Computed values

CI2OS in P21/c, No. 14 | HSE06+D3(BJ) (remark: doubtful) | electron effective mass: 0.98 m₀
ordered In0.25Ga0.75S in R3m, No. 160, at 4 GPa | r²SCAN+D3(BJ) | electron effective mass: 0.48 m₀
CuInC4N4 in P-43m, No. 215 | hybrid DFT (HSE06) | electron effective mass: 2.14 m₀
WSe2 in P-6m2, +3.6% shear strain between [11-20] and [1-100] | r²SCAN+rVV10 (remark: doubtful) | electron effective mass: 0.54 m₀
Li2YScTe4 (lithium yttrium scandium telluride) in P-1, No. 2 | BLYP (remark: doubtful: the gap is so narrow that the bands may be inverted) | electron effective mass: 0.34 m₀
rhombohedral BiAlO3 in R3c, No. 161, -2.4% uniaxial strain along [11-20] | MS2 | electron effective mass: 0.34 m₀
ordered Mg0.5Cd0.25Zn0.25Te in Cm, No. 8 | GLLB-SC | electron effective mass: 0.17 m₀
ordered In0.3Ga0.1Al0.6As0.6Sb0.4 in C2, No. 5, -1% uniaxial strain along [100] | DFT (PBEsol) | electron effective mass: 0.06 m₀
C2H4N2O2 in P21/c, No. 14, at 6 GPa | r²SCAN+D3(BJ) | electron effective mass: 1.01 m₀
Li3Hg2In3Se8 (lithium mercury indium selenide) in P-4, No. 81 | TASK | electron effective mass: 0.24 m₀
Sr2Ag2MgO2Se2 in I4/mmm | DFT (PBEsol) | electron effective mass: 0.17 m₀
Cd2Zr3O8 (cadmium zirconium oxide) in C2/m, No. 12, +1% biaxial strain in the (010) plane | DFT (r2SCAN) | electron effective mass: 0.49 m₀
ordered Cd0.6Hg0.4S in Imm2, No. 44, +1.5% biaxial strain in the (001) plane | DFT (r2SCAN) | electron effective mass: 0.09 m₀
Mg2TaN3 (magnesium tantalum nitride) in C2/c, No. 15, -0.75% uniaxial strain along [010] | hybrid DFT (HSE06) | electron effective mass: 0.57 m₀
SrPb5Te6 (strontium lead telluride) in C2/m, No. 12 | hybrid DFT (HSE06) | electron effective mass: 0.17 m₀
La2SiO5 in C2/c, No. 15, -3% biaxial strain in the (001) plane | DFT (r2SCAN) | electron effective mass: 0.82 m₀
HfSn3S7Se in R3m, No. 160 | SCAN | electron effective mass: 0.43 m₀
Sr2Ca2AsBiO in I4mm, No. 107 | DFT (r2SCAN) | electron effective mass: 0.23 m₀
As3TeS2 in P-3m1, No. 164 | r²SCAN+D3(BJ) | electron effective mass: 0.14 m₀
MgGeAs2 in I-42d, No. 122, -1.2% biaxial strain in the (100) plane | TASK (remark: doubtful) | electron effective mass: 0.49 m₀
Mg7SnO8 (magnesium tin oxide) in R-3m, No. 166 | hybrid DFT (HSE06) | electron effective mass: 0.57 m₀
ordered Mg0.5Cd0.25Zn0.25O in P3m1, No. 156, +1.2% biaxial strain in the (0001) plane | rSCAN | electron effective mass: 0.29 m₀
S in P3221, No. 154 | HSE06+D3 | electron effective mass: 0.99 m₀
monoclinic fergusonite LuNbO4 | DFT (r2SCAN) | electron effective mass: 1.80 m₀